Calculated properties

Formula; System; Functional; Remark; Passivation reaction energy (negative if exothermic) exchanging atoms with rhombohedral Sb and Ge (Fermi level at mid-gap of Ge) [eV]
a Ge dangling bond (backed by two O and one Ge) with Sb in place of the Ge near the interface of GeO2 on Ge(001) (model 2); 1.2 Å into the amorphous GeO2 from interface 1; r2SCAN; "one site in one model; not checked against measurements"; -0.33